Simulation summary

BF3* → BF2* + F* on Rh(211) by rev-vdW-DF2 (remark: not checked against measurements) -> reaction energy for separately adsorbed reactants and products 0.27 eV
reaction SiFI2(a) → SiFI(a) + I(a) on IrSi(011), Si termination, b < a < c axis convention by RPBE//rev-vdW-DF2 (remark: not checked against measurements) -> reaction energy for separately adsorbed reactants and products -0.74 eV
W(110) (clean surface), reaction MoO2Cl2 → MoO2Cl2* (between the inhibitors) at a full inhibitor layer of acetylacetone (enol) (bound by Hacac → C5H7O2* + ½ H2; 2.7 per nm²), supercell area of 1.48 nm² by r2SCAN+rVV10 (remark: not checked against measurements) -> ΔEr for forming the adsorbed products from the non-interacting reactants -3.39 eV
C2H5* fragmentation step giving CH3* + CH2* on an Mo(111) slab by rev-vdW-DF2 (remark: not checked against measurements) -> reaction energy for separately adsorbed reactants and products -0.10 eV